DFT results

formula & symmetry & theory & electronic part of the relative permittivity at the r²SCAN level \\
\hline
MgZrN2 & I41/amd, No. 141 & r2SCAN & 7.97 \\